Calculated properties

Formula & System & Theory & Remark & Result \\
\hline
isolated slab with 8 metal-atom layers built from bulk ferroelectric Pca21 HfO$_2$ in the (011) orientation & polar c direction, ε$_∥$ = -1.5% (biaxial), each 36 Å² cell carrying 1 extra OH⁻ on its positive surface and 1 extra H⁺ on its negative surface & r²SCAN+rVV10 & not checked against measurements & effective CN in cation plane 1, counted from the surface toward which the polarization points 5.6; effective CN in cation plane 2, counted from the surface toward which the polarization points 6.5; effective CN in cation plane 3, counted from the surface toward which the polarization points 6.8; effective CN in cation plane 4, counted from the surface toward which the polarization points 6.8; effective CN in cation plane 5, counted from the surface toward which the polarization points 6.8; effective CN in cation plane 6, counted from the surface toward which the polarization points 6.8 \\
antipolar Hf$_{0.5}$Zr$_{0.5}$O$_2$ (orthorhombic, Pbca, No. 61) with cation-site occupancies of 12.5% La and 6.25% Ge and a compensating O-site vacancy fraction of 3.12% & cell and ions relaxed to zero stress, single Hf$_{13}$Zr$_{13}$La$_4$Ge$_2$O$_{62}$ SQS cell & HSE06 on r²SCAN+rVV10 geometries & not checked against measurements & offset of the highest occupied level from that of the polar Pca2_1 phase, aligned at the anions -0.01 eV; lowest unoccupied level relative to that of the polar Pca21 phase, aligned at the anions -0.05 eV \\